Calculated properties

hexagonal Laves phase MgCo2 / DFT (r2SCAN) / density 5.96 g/cm³ / cohesive energy 3.70 eV/atom / states at Fermi level 0.782 per eV per atom
B1 Hg1 K1 O3 [C2/c, #15] / DFT (PBEsol) / density 4.99 g/cm³
Br5 Cu1 Gd1 Li1 [I-4, #82] / r2SCAN+rVV10 / density 4.70 g/cm³ / cohesive energy 3.69 eV/atom
Ba2 N1 O3 Ta1 [Cmcm, #63] / DFT (r2SCAN) / density 7.54 g/cm³ / energy above competing phases -62 meV/atom / cohesive energy 6.37 eV/atom
ScFeH4 [Cmcm] / DFT (r2SCAN) / density 4.09 g/cm³ / energy above competing phases 42 meV/atom / cohesive energy 3.37 eV/atom / states at Fermi level 0.15 per eV per atom
Ge2 Ir1 Os1 Ta2 [P-4m2, #115] / DFT (PBE) / density 13.45 g/cm³ / energy above competing phases 60 meV/atom / cohesive energy 6.92 eV/atom / states at Fermi level 0.88 per eV per atom
Ge1 Mn1 Nd1 [Pnma, #62] / DFT (r2SCAN) / density 6.98 g/cm³ / energy above competing phases 36 meV/atom / states at Fermi level 0.64 per eV per atom
alpha-Na2PtO3 [C2/c, #15] / DFT (r2SCAN) / density 7.16 g/cm³ / energy above competing phases 6 meV/atom / cohesive energy 4.06 eV/atom
Fe2 Ta1 Te4 [P-42m, #111] / DFT (r2SCAN) / density 6.02 g/cm³ / energy above competing phases 80 meV/atom / cohesive energy 3.96 eV/atom / states at Fermi level 0.60 per eV per atom
Br2 Fe1 I4 Th1 [C2/m, #12] / r2SCAN+U / density 4.16 g/cm³ / energy above competing phases 56 meV/atom
Ag1 Ba1 F1 Te1 [P4/nmm, #129] / r2SCAN+rVV10 / density 6.65 g/cm³ / energy above competing phases -57 meV/atom / cohesive energy 4.41 eV/atom
K3 S4 Ti1 [P-421c, #114] / r2SCAN+rVV10 / density 2.15 g/cm³ / energy above competing phases 160 meV/atom / cohesive energy 3.83 eV/atom / states at Fermi level 0.62 per eV per atom
As2 Ge1 Te4 [R-3m, #166] / DFT (PBE) / density 5.98 g/cm³ / energy above competing phases 13 meV/atom / cohesive energy 2.79 eV/atom; vs measured: density 6.26 g/cm³ (trigonal, X-ray density)
F4 Re1 [Cmce, #64] / DFT (r2SCAN) / density 6.71 g/cm³ / energy above competing phases 126 meV/atom / cohesive energy 4.36 eV/atom; vs measured: F4 Re1 (phase not stated): density 7.49 g/cm³
Cs1 O6 U2 [Imma, #74] / r2SCAN+U / density 6.64 g/cm³ / energy above competing phases -18 meV/atom; vs measured: Cs1 O6 U2 (α, rhombohedral): density 7.16 g/cm³ (directly measured density)
Os4 U1 Y3 [Im-3m, #229] / DFT (r2SCAN) / density 13.44 g/cm³ / energy above competing phases 237 meV/atom / cohesive energy 6.41 eV/atom / states at Fermi level 0.62 per eV per atom
Ag12Te5S2 [P1] / DFT (PBE) / density 7.41 g/cm³ / cohesive energy 2.56 eV/atom / states at Fermi level 0.30 per eV per atom
B2 Ba1 F2 O3 [Pnc2, #30] / DFT (PBE) / density 4.56 g/cm³ / energy above competing phases 48 meV/atom / cohesive energy 6.16 eV/atom
As2 Cs2 Ni1 [Immm, #71] / DFT (r2SCAN) / density 4.89 g/cm³ / energy above competing phases 67 meV/atom / cohesive energy 2.83 eV/atom / states at Fermi level 0.28 per eV per atom
LiV2B6 [P6/mmm] / DFT (PBE) / density 3.87 g/cm³ / cohesive energy 6.10 eV/atom / states at Fermi level 0.26 per eV per atom
tetragonal PbVO3 / r2SCAN+U / density 7.42 g/cm³ / energy above competing phases 4 meV/atom
O7 Rb2 Sn4 [P-3, #147] / DFT (r2SCAN) / density 4.48 g/cm³
2H-WS2 / r2SCAN+rVV10 / density 7.58 g/cm³ / cohesive energy 5.77 eV/atom; vs measured: density 7.5 g/cm³ (hexagonal, 298 K), cohesive energy 5.78 eV per atom
Ag4 Li3 Ti1 [P4/nmm, #129] / DFT (r2SCAN) / density 6.28 g/cm³ / energy above competing phases 63 meV/atom / cohesive energy 2.69 eV/atom / states at Fermi level 0.33 per eV per atom
Cs2 Na1 O4 Rb1 [C2, #5] / DFT (r2SCAN) / density 4.01 g/cm³ / energy above competing phases 61 meV/atom / cohesive energy 2.91 eV/atom
Co2 Fe5 Mn2 Th3 [C2/m, #12] / DFT (r2SCAN) / density 9.96 g/cm³ / energy above competing phases 93 meV/atom / cohesive energy 4.76 eV/atom / states at Fermi level 0.79 per eV per atom
Co4 Hf1 Zr1 [F-43m, #216] / DFT (r2SCAN) / density 10.14 g/cm³ / energy above competing phases 37 meV/atom / cohesive energy 5.40 eV/atom / states at Fermi level 0.51 per eV per atom
Cl5 Co1 Rb3 [I4/mcm, #140] / r2SCAN+U / density 2.97 g/cm³ / energy above competing phases -7 meV/atom
HfPtAl [P63/mmc] / DFT (r2SCAN) / density 13.00 g/cm³ / energy above competing phases 117 meV/atom / cohesive energy 6.21 eV/atom / states at Fermi level 0.39 per eV per atom
B1 Ni4 Tm1 [P6/mmm, #191] / DFT (PBE) / density 9.36 g/cm³ / energy above competing phases -32 meV/atom / states at Fermi level 0.41 per eV per atom
C2 K2 O5 [C2, #5] / DFT (r2SCAN) / density 2.17 g/cm³ / energy above competing phases -21 meV/atom / cohesive energy 5.21 eV/atom
As2 K2 Pd1 [Cmcm, #63] / DFT (r2SCAN) / density 4.14 g/cm³ / energy above competing phases 189 meV/atom / cohesive energy 2.75 eV/atom / states at Fermi level 0.65 per eV per atom